Q: What does DFT-LDA give for Li$_{2}$N$_{2}$S$_{3}$O$_{3}$ (C2) (remark: doubtful: the cell and its end members may not have kept one structure)?
A: The mixing energy relative to LiNO$_{3}$ and LiNS$_{3}$ in the R$\bar{3}$c structure is 89.78 meV/atom.